| Crystal | Symmetry | Functional | Result | experiment |
|---|---|---|---|---|
| Sc8Bi3SbS4 | Fmm2 | r2SCAN | theoretical density 5.727 g/cm³; ⟨dNN⟩ 2.725 Å; a-axis length 7.852 Å; b-axis length 13.12 Å; lattice constant c 13.93 Å; Sb–neighbour distance averaged over the 6 closest atoms 2.931 Å | - |
| Cu2AgTaSSe3 | Cm | r2SCAN | theoretical density 5.818 g/cm³; ⟨dNN⟩ 2.390 Å; a-axis length 8.082 Å; b-axis length 7.947 Å; lattice constant c 6.089 Å; lattice angle β of the conventional cell 91.69 ° | - |
| ScPd4ZnInGa | Immm | r2SCAN | theoretical density 9.378 g/cm³; ⟨dNN⟩ 2.704 Å; a-axis length 6.272 Å; b-axis length 6.372 Å; lattice constant c 12.77 Å; Ga–neighbour distance averaged over the 8 closest atoms 2.670 Å | - |
| KIO3 | Pmn21 | r2SCAN | theoretical density 4.046 g/cm³; ⟨dNN⟩ 2.048 Å; a-axis length 6.237 Å; b-axis length 4.431 Å; lattice constant c 6.356 Å; K–neighbour distance averaged over the 12 closest atoms 3.172 Å | KIO3 (monoclinic): density = 3.93 g/cm³ (305 K) |
| A15 Ta3Si | Pm-3n | r2SCAN | theoretical density 14.31 g/cm³; ⟨dNN⟩ 2.624 Å; a-axis length 5.098 Å; Ta–neighbour distance averaged over the 14 closest atoms 2.962 Å | Ta3Si (PTi3 type, P42/n): density = 14.11 g/cm³ |
| Co4Fe3Ni | P-6m2 | PBEsol | theoretical density 9.013 g/cm³; ⟨dNN⟩ 2.458 Å; a-axis length 4.930 Å; lattice constant c 4.043 Å; Ni–neighbour distance averaged over the 12 closest atoms 2.468 Å; Fe–neighbour distance averaged over the 12 closest atoms 2.469 Å | - |
| YScCuS2Te2O14 | P1 | r2SCAN | theoretical density 4.578 g/cm³; ⟨dNN⟩ 1.723 Å; a-axis length 5.094 Å; b-axis length 7.760 Å; lattice constant c 7.995 Å; Y–neighbour distance averaged over the 8 closest atoms 2.369 Å | - |
| Ca2YGa6 | P6/mmm | PBEsol | theoretical density 5.226 g/cm³; ⟨dNN⟩ 2.715 Å | - |
| ZnHgGe2P2As2 | P1 | PBEsol | theoretical density 5.789 g/cm³; ⟨dNN⟩ 2.391 Å; a-axis length 5.681 Å; b-axis length 5.684 Å; lattice constant c 6.809 Å; Zn–neighbour distance averaged over the 4 closest atoms 2.413 Å | - |
| ScGa2AlN4 | Pm | PBEsol | theoretical density 4.695 g/cm³; ⟨dNN⟩ 1.932 Å; a-axis length 5.191 Å; b-axis length 3.238 Å; lattice constant c 5.628 Å; lattice angle β of the conventional cell 90.44 ° | - |
| Co5PdHfGe4 | Amm2 | r2SCAN | theoretical density 9.972 g/cm³; ⟨dNN⟩ 2.355 Å; a-axis length 3.614 Å; b-axis length 6.827 Å; lattice constant c 11.74 Å; Co–neighbour distance averaged over the 11 closest atoms 2.600 Å | - |
| Hf4Ta4Mn3Ru5 | P-43m | r2SCAN | theoretical density 13.93 g/cm³; ⟨dNN⟩ 2.720 Å; a-axis length 6.310 Å; Mn–neighbour distance averaged over the 8 closest atoms 2.725 Å; Ru–neighbour distance averaged over the 8 closest atoms 2.737 Å | - |
| Sr4Pd8In3Ga | Fmm2 | r2SCAN | theoretical density 7.161 g/cm³; ⟨dNN⟩ 2.755 Å; a-axis length 9.052 Å; b-axis length 14.15 Å; lattice constant c 11.71 Å; In–neighbour distance averaged over the 6 closest atoms 2.720 Å | - |
| K4NaLiB2P4 | Cm | PBEsol | theoretical density 1.831 g/cm³; ⟨dNN⟩ 2.378 Å; a-axis length 12.07 Å; b-axis length 4.868 Å; lattice constant c 11.89 Å; lattice angle β of the conventional cell 120.5 ° | - |
| La5AsP3Sb | Cm | PBEsol | theoretical density 5.769 g/cm³; ⟨dNN⟩ 2.996 Å; a-axis length 14.29 Å; b-axis length 4.299 Å; lattice constant c 10.61 Å; lattice angle β of the conventional cell 119.6 ° | - |
| Ba2ZrTaO6 | Fm-3m | r2SCAN | theoretical density 7.474 g/cm³; ⟨dNN⟩ 2.216 Å; a-axis length 8.297 Å; Ta–neighbour distance averaged over the 6 closest atoms 2.024 Å; Zr–neighbour distance averaged over the 6 closest atoms 2.125 Å | - |
| Fe12Al3Ga | Imm2 | PBEsol | theoretical density 7.338 g/cm³; ⟨dNN⟩ 2.470 Å; a-axis length 5.105 Å; b-axis length 8.233 Å; lattice constant c 8.838 Å; Ga–neighbour distance averaged over the 12 closest atoms 2.560 Å | - |
| AlMg2SbO6 | R3 | PBEsol | theoretical density 4.829 g/cm³; ⟨dNN⟩ 1.949 Å; a-axis length 5.089 Å; lattice constant c 13.49 Å; Mg–neighbour distance averaged over the 3 closest atoms 2.025 Å | - |
| SrBiCuS2Te | Cmcm | r2SCAN | theoretical density 5.716 g/cm³; ⟨dNN⟩ 2.599 Å; a-axis length 4.109 Å; b-axis length 13.88 Å; lattice constant c 11.25 Å; Te–neighbour distance averaged over the 2 closest atoms 2.667 Å | - |
| CdZnSe2 | Pmn21 | PBEsol | theoretical density 5.544 g/cm³; ⟨dNN⟩ 2.486 Å; a-axis length 4.125 Å; b-axis length 8.325 Å; lattice constant c 5.857 Å; Cd–neighbour distance averaged over the 4 closest atoms 2.625 Å | - |
| Ba2NbSnO6 | Fm-3m | r2SCAN | theoretical density 6.469 g/cm³; ⟨dNN⟩ 2.214 Å; a-axis length 8.424 Å; Sn–neighbour distance averaged over the 6 closest atoms 2.217 Å; Nb–neighbour distance averaged over the 6 closest atoms 1.995 Å | - |
| MgCdSe2 | P-4m2 | HSE06 | theoretical density 4.426 g/cm³; ⟨dNN⟩ 2.600 Å; Cd–neighbour distance averaged over the 4 closest atoms 2.656 Å; Mg–neighbour distance averaged over the 4 closest atoms 2.582 Å | - |
| Zn2Ge2P3As | C2 | PBEsol | theoretical density 4.516 g/cm³; ⟨dNN⟩ 2.353 Å; a-axis length 12.14 Å; b-axis length 5.477 Å; lattice constant c 5.497 Å; lattice angle β of the conventional cell 116.7 ° | - |
| GaAl2In2BP6 | Cm | HSE06 | theoretical density 3.751 g/cm³; ⟨dNN⟩ 2.263 Å; a-axis length 20.17 Å; b-axis length 3.813 Å; lattice constant c 6.329 Å; lattice angle β of the conventional cell 90.10 ° | - |
| Sr3TaNbO8 | R3m | HSE06 | theoretical density 5.354 g/cm³; ⟨dNN⟩ 1.982 Å; a-axis length 5.976 Å; lattice constant c 20.00 Å; Ta–neighbour distance averaged over the 4 closest atoms 1.847 Å; Nb–neighbour distance averaged over the 4 closest atoms 1.837 Å | - |
| Mg15Rh3CuHg2 | C2/m | PBEsol | theoretical density 4.606 g/cm³; ⟨dNN⟩ 2.745 Å; a-axis length 14.76 Å; b-axis length 6.410 Å; lattice constant c 9.240 Å; lattice angle β of the conventional cell 110.2 ° | - |
| MnZn11Ga | Cm | r2SCAN | theoretical density 7.025 g/cm³; ⟨dNN⟩ 2.541 Å; a-axis length 9.735 Å; b-axis length 8.389 Å; lattice constant c 6.880 Å; lattice angle β of the conventional cell 134.8 ° | - |
| Hf2Zr4Si3 | Amm2 | r2SCAN | theoretical density 7.634 g/cm³; ⟨dNN⟩ 2.765 Å; a-axis length 3.768 Å; b-axis length 12.69 Å; lattice constant c 7.332 Å; Hf–neighbour distance averaged over the 11 closest atoms 3.014 Å | - |
| SrCuFe2F8 | Cmmm | PBEsol | theoretical density 4.268 g/cm³; ⟨dNN⟩ 2.035 Å; a-axis length 7.074 Å; b-axis length 7.258 Å; lattice constant c 6.288 Å; Fe–neighbour distance averaged over the 6 closest atoms 2.031 Å | - |
| Al3Ga5P4As4 | P-1 | PBEsol | theoretical density 5.053 g/cm³; ⟨dNN⟩ 2.539 Å; a-axis length 7.010 Å; b-axis length 7.136 Å; lattice constant c 7.266 Å; Al–neighbour distance averaged over the 6 closest atoms 2.585 Å | - |
| Co3RhNi4Cu6 | Pm | PBEsol | theoretical density 9.600 g/cm³; ⟨dNN⟩ 2.461 Å; a-axis length 4.309 Å; b-axis length 2.508 Å; lattice constant c 14.42 Å; lattice angle β of the conventional cell 96.06 ° | - |
| VSiGe | P3112 | r2SCAN | theoretical density 6.245 g/cm³; ⟨dNN⟩ 2.527 Å; a-axis length 4.656 Å; lattice constant c 6.445 Å; Si–neighbour distance averaged over the 10 closest atoms 2.624 Å; Ge–neighbour distance averaged over the 10 closest atoms 2.626 Å | - |